Relaxed structures from a DFT study of these cases:
- the Ta-N pair (Ta on Mo's site and interstitial N) in Mo (Im-3m); 108-site supercell
- Ta on Mo's site in Mo (Im-3m); 108-site supercell
- interstitial N in Mo (Im-3m); 108-site supercell

They can include metastable forms, forms that only their symmetry keeps from distorting, and reference structures, such as a clean host or a free molecule. Many lattices were held, and may come from another functional. Learned potentials proposed many of the starting structures, and made any amorphous part.

A supercell with Ta in place of Mo and interstitial N (107 Mo, 1 N and 1 Ta atoms), relaxed in r2SCAN:
109
Lattice="0 -9.4647 -9.4647 9.4647 -9.4647 0 -9.4647 -9.4647 0" pbc="T T T"
Mo 3.14 -25.235 -9.463
Mo 3.17 -15.771 -9.463
Mo -3.136 -25.232 -9.445
Mo -0.019 -25.232 -9.445
Mo 1.585 -23.632 -7.887
Ta -1.577 -23.309 -7.887
Mo -4.746 -20.477 -7.887
Mo 1.591 -20.477 -7.887
Mo 4.726 -20.53 -7.887
Mo -1.577 -20.391 -7.887
Mo 7.887 -17.714 -7.887
Mo -7.884 -17.378 -7.887
Mo 4.729 -17.378 -7.887
Mo -4.742 -17.341 -7.887
Mo -1.577 -17.321 -7.887
Mo 1.587 -17.341 -7.887
N 7.887 -15.801 -7.887
Mo -4.74 -14.205 -7.887
Mo -1.577 -14.227 -7.887
Mo 1.585 -14.205 -7.887
Mo 4.724 -14.167 -7.887
Mo -1.577 -11.163 -7.887
Mo 1.584 -11.066 -7.887
Mo -0.019 -25.232 -6.329
Mo 0.044 -22.009 -6.266
Mo -6.307 -18.924 -6.307
Mo -3.159 -18.894 -6.305
Mo 0.004 -18.894 -6.305
Mo 3.152 -18.924 -6.307
Mo -6.325 -15.771 -6.311
Mo -3.161 -15.77 -6.304
Mo 0.006 -15.77 -6.304
Mo 3.17 -15.771 -6.311
Mo 6.329 -15.767 -6.329
Mo -6.302 -12.617 -6.306
Mo -3.159 -12.643 -6.306
Mo 0.004 -12.643 -6.306
Mo 3.147 -12.617 -6.306
Mo 6.266 -12.544 -6.266
Mo -3.177 -9.515 -6.287
Mo 0.022 -9.515 -6.287
Mo -1.577 -20.477 -4.719
Mo 1.585 -20.499 -4.725
Mo -4.739 -17.347 -4.725
Mo -1.577 -17.341 -4.723
Mo 1.584 -17.347 -4.725
Mo 4.738 -17.346 -4.738
Mo -7.887 -14.205 -4.732
Mo -4.738 -14.203 -4.726
Mo -1.577 -14.205 -4.725
Mo 1.583 -14.203 -4.726
Mo 4.732 -14.205 -4.732
Mo 7.887 -14.167 -4.724
Mo -1.577 -11.066 -4.726
Mo -4.742 -11.049 -4.723
Mo 1.587 -11.049 -4.723
Mo 4.725 -11.035 -4.725
Mo -1.577 -7.914 -4.729
Mo 1.571 -7.881 -4.738
Mo -3.157 -18.924 -3.157
Mo 0.003 -18.924 -3.157
Mo 3.155 -18.923 -3.155
Mo -6.31 -15.77 -3.155
Mo 3.155 -15.77 -3.155
Mo 6.311 -15.771 -3.17
Mo -6.31 -12.614 -3.155
Mo -3.159 -12.617 -3.163
Mo 0.004 -12.617 -3.163
Mo 3.155 -12.614 -3.155
Mo -3.157 -9.459 -3.152
Mo 0.003 -9.459 -3.152
Mo 3.155 -9.458 -3.155
Mo -0.001 -6.306 -3.17
Mo -3.154 -15.771 -3.14
Mo -0.001 -15.771 -3.14
Mo 6.306 -12.617 -3.147
Mo 0.004 -3.152 -3.147
Mo -1.577 -17.378 -1.581
Mo 1.571 -17.346 -1.571
Mo -4.732 -14.205 -1.578
Mo -1.577 -14.167 -1.585
Mo 1.578 -14.205 -1.578
Mo 4.726 -14.203 -1.583
Mo 7.887 -11.066 -1.584
Mo -7.878 -11.049 -1.587
Mo -4.74 -11.035 -1.585
Mo -1.577 -11.012 -1.591
Mo 1.585 -11.035 -1.585
Mo 4.723 -11.049 -1.587
Mo -4.739 -7.882 -1.584
Mo -1.577 -7.876 -1.587
Mo 1.584 -7.882 -1.584
Mo 4.738 -7.881 -1.571
Mo -1.577 -4.74 -1.585
Mo 1.583 -4.738 -1.583
Mo 3.163 -12.617 -0.004
Mo -3.199 -12.544 -0.044
Mo 0.044 -12.544 -0.044
Mo -6.307 -9.459 -0.003
Mo 3.152 -9.459 -0.003
Mo 6.287 -9.515 -0.022
Mo -3.159 -9.429 -0.004
Mo 0.004 -9.429 -0.004
Mo -3.161 -6.305 -0.006
Mo 0.006 -6.305 -0.006
Mo -3.159 -3.178 -0.004
Mo 0.004 -3.178 -0.004
Mo 3.147 -3.152 -0.004
Mo 0.022 -0.05 -0.022

A supercell with Ta in place of Mo and interstitial N (107 Mo, 1 N and 1 Ta atoms), relaxed in r2SCAN:
109
Lattice="0 -9.4647 -9.4647 9.4647 -9.4647 0 -9.4647 -9.4647 0" pbc="T T T"
Mo 3.153 -22.079 -9.458
Mo -6.316 -18.935 -9.458
Mo -3.155 -18.935 -9.455
Mo 0.005 -18.931 -9.458
Mo 3.158 -18.927 -9.459
Mo -6.315 -15.775 -9.455
Mo 0.01 -15.774 -9.455
Mo -3.154 -12.61 -9.455
Mo 0.006 -12.614 -9.458
Mo 3.155 -12.623 -9.46
Mo -0.004 -9.465 -9.46
Mo -3.154 -15.774 -9.432
Ta -1.624 -23.708 -7.887
Mo 1.56 -23.662 -7.887
Mo -4.734 -20.521 -7.887
Mo -1.578 -20.524 -7.887
Mo 1.58 -20.505 -7.887
Mo 4.733 -20.489 -7.887
Mo -7.901 -17.353 -7.887
Mo -4.74 -17.36 -7.887
Mo -1.571 -17.359 -7.887
Mo 1.595 -17.351 -7.887
Mo 4.768 -17.317 -7.887
Mo 7.859 -17.346 -7.887
N 6.29 -15.795 -7.887
Mo -4.739 -14.191 -7.887
Mo -1.572 -14.192 -7.887
Mo 1.588 -14.2 -7.887
Mo 4.738 -14.225 -7.887
Mo -1.58 -11.031 -7.887
Mo 1.577 -11.043 -7.887
Mo 0.008 -22.077 -6.299
Mo 3.153 -22.079 -6.316
Mo -3.155 -18.935 -6.319
Mo 0.005 -18.931 -6.316
Mo 3.158 -18.927 -6.315
Mo -6.315 -15.775 -6.319
Mo -3.154 -15.774 -6.342
Mo 0.01 -15.774 -6.32
Mo 3.151 -15.774 -6.283
Mo -3.154 -12.61 -6.32
Mo 0.006 -12.614 -6.317
Mo 3.155 -12.623 -6.314
Mo 6.298 -12.606 -6.274
Mo -3.155 -9.469 -6.283
Mo -0.004 -9.465 -6.314
Mo 3.149 -9.47 -6.316
Mo 0.014 -6.322 -6.274
Mo 6.308 -15.777 -5.947
Mo -4.738 -17.357 -4.758
Mo -1.574 -17.357 -4.758
Mo -4.738 -14.193 -4.758
Mo -1.574 -14.194 -4.761
Mo -1.574 -20.502 -4.73
Mo 1.574 -20.51 -4.734
Mo 1.575 -17.358 -4.733
Mo 4.712 -17.372 -4.681
Mo -7.882 -14.194 -4.73
Mo 1.574 -14.194 -4.734
Mo 4.708 -14.178 -4.678
Mo 7.908 -14.176 -4.674
Mo -4.739 -11.045 -4.733
Mo -1.575 -11.046 -4.734
Mo 1.578 -11.042 -4.728
Mo 4.73 -11.041 -4.735
Mo -1.558 -7.911 -4.678
Mo 1.578 -7.89 -4.735
Mo -3.154 -15.774 -3.276
Mo -3.154 -18.936 -3.178
Mo 0.009 -18.938 -3.164
Mo -6.317 -15.773 -3.178
Mo 0.007 -15.775 -3.182
Mo -6.318 -12.611 -3.164
Mo -3.155 -12.613 -3.182
Mo 0.007 -12.613 -3.167
Mo 3.148 -9.472 -3.163
Mo 3.148 -15.773 -3.131
Mo 3.146 -12.611 -3.146
Mo 6.309 -12.613 -3.128
Mo -6.317 -9.472 -3.147
Mo -3.154 -9.472 -3.131
Mo 0.009 -9.473 -3.146
Mo 0.007 -6.31 -3.128
Mo 0.007 -3.148 -3.143
Mo -3.154 -6.309 -3.033
Mo -1.558 -17.376 -1.632
Mo 1.578 -17.354 -1.575
Mo -4.757 -14.178 -1.632
Mo -1.556 -14.176 -1.636
Mo 1.582 -14.194 -1.579
Mo 4.727 -14.193 -1.552
Mo -7.887 -11.042 -1.581
Mo -4.735 -11.041 -1.575
Mo -1.574 -11.037 -1.579
Mo 1.574 -11.045 -1.575
Mo 4.726 -11.045 -1.577
Mo 7.89 -11.046 -1.576
Mo -4.738 -7.893 -1.552
Mo -1.574 -7.893 -1.552
Mo 1.575 -7.893 -1.577
Mo 4.712 -7.908 -1.628
Mo 1.574 -4.73 -1.576
Mo -1.574 -4.729 -1.548
Mo -3.157 -15.777 -0.362
Mo 0.014 -15.787 -0.036
Mo -3.167 -12.606 -0.036
Mo 0.008 -12.612 -0.011
Mo 6.31 -9.469 -0.027
Mo 3.151 -6.31 -0.027

A supercell with Ta in place of Mo and interstitial N (107 Mo, 1 N and 1 Ta atoms), relaxed in r2SCAN:
109
Lattice="0 -9.4647 -9.4647 9.4647 -9.4647 0 -9.4647 -9.4647 0" pbc="T T T"
Mo -6.307 -18.934 -9.463
Mo 3.152 -18.934 -9.463
Mo -6.305 -15.771 -9.463
Mo 3.15 -15.771 -9.463
Mo -3.158 -12.623 -9.463
Mo 0.003 -12.623 -9.463
Mo -3.159 -18.931 -9.438
Mo 0.004 -18.931 -9.438
Mo -3.159 -15.77 -9.438
Mo 0.004 -15.77 -9.438
Mo 7.887 -17.354 -8.247
Ta -1.577 -23.664 -7.909
Mo 1.578 -23.666 -7.882
Mo -4.742 -20.51 -7.881
Mo -1.577 -20.513 -7.877
Mo 1.587 -20.51 -7.881
Mo 4.737 -20.504 -7.883
Mo -7.882 -17.355 -7.913
Mo -4.742 -17.352 -7.878
Mo -1.577 -17.351 -7.855
Mo 1.587 -17.352 -7.878
Mo 4.727 -17.355 -7.913
Mo -4.737 -14.191 -7.881
Mo -1.577 -14.187 -7.878
Mo 1.582 -14.191 -7.881
Mo 4.732 -14.201 -7.882
Mo -1.577 -11.045 -7.914
Mo 1.573 -11.039 -7.883
Mo 0.011 -22.088 -6.297
Mo -3.162 -18.933 -6.31
Mo 0.007 -18.933 -6.31
Mo 3.173 -18.927 -6.311
Mo -6.326 -15.776 -6.31
Mo -3.162 -15.767 -6.311
Mo 0.007 -15.767 -6.311
Mo 3.171 -15.776 -6.31
Mo 6.333 -15.817 -6.299
Mo -6.306 -12.62 -6.31
Mo -3.152 -12.602 -6.311
Mo -0.003 -12.602 -6.311
Mo 3.151 -12.62 -6.31
Mo 6.299 -12.623 -6.297
Mo 3.137 -9.462 -6.311
Mo -3.123 -9.437 -6.311
Mo -0.032 -9.437 -6.311
N -1.577 -7.899 -6.308
Mo -0.023 -6.353 -6.299
Mo -1.577 -17.352 -4.765
Mo -1.577 -20.513 -4.738
Mo 1.582 -20.514 -4.74
Mo -4.743 -17.353 -4.742
Mo 1.588 -17.353 -4.742
Mo 4.731 -17.351 -4.707
Mo -7.889 -14.202 -4.733
Mo -4.739 -14.191 -4.739
Mo -1.577 -14.188 -4.743
Mo 1.584 -14.191 -4.739
Mo 4.734 -14.202 -4.733
Mo 7.887 -14.192 -4.699
Mo -4.729 -11.038 -4.736
Mo -1.577 -11.045 -4.707
Mo 1.574 -11.038 -4.736
Mo 4.728 -11.05 -4.74
Mo 1.578 -7.886 -4.707
Mo -1.577 -7.887 -4.372
Mo -3.159 -18.934 -3.181
Mo 0.004 -18.934 -3.181
Mo -6.308 -15.769 -3.157
Mo -3.159 -15.77 -3.186
Mo 0.004 -15.77 -3.186
Mo 3.153 -15.769 -3.157
Mo -9.461 -12.617 -3.152
Mo -6.309 -12.62 -3.153
Mo -3.159 -12.622 -3.161
Mo 0.004 -12.622 -3.161
Mo 3.155 -12.62 -3.153
Mo 6.306 -12.617 -3.152
Mo -6.312 -9.468 -3.157
Mo 3.157 -9.468 -3.157
Mo -3.175 -9.486 -3.102
Mo 0.02 -9.486 -3.102
Mo -3.175 -6.289 -3.099
Mo 0.021 -6.289 -3.099
Mo -1.577 -17.355 -1.7
Mo 1.583 -17.351 -1.601
Mo -4.743 -14.189 -1.59
Mo -1.577 -14.19 -1.607
Mo 1.589 -14.189 -1.59
Mo 4.724 -14.189 -1.568
Mo -4.739 -11.052 -1.568
Mo 1.584 -11.052 -1.568
Mo -7.878 -11.05 -1.587
Mo -1.577 -11.046 -1.557
Mo 4.723 -11.05 -1.587
Mo 7.887 -11.05 -1.601
Mo -4.74 -7.888 -1.554
Mo 1.585 -7.888 -1.554
Mo 4.726 -7.886 -1.601
Mo -1.577 -4.725 -1.551
Mo 1.585 -4.724 -1.568
Mo -1.577 -7.887 -1.456
Mo 0.021 -18.955 -0.053
Mo -3.186 -15.766 -0.066
Mo 0.032 -15.766 -0.066
Mo 6.289 -9.49 -0.053
Mo -3.171 -12.606 -0.012
Mo 0.016 -12.606 -0.012
Mo 3.158 -12.62 -0.001
Mo 3.151 -3.155 -0.001
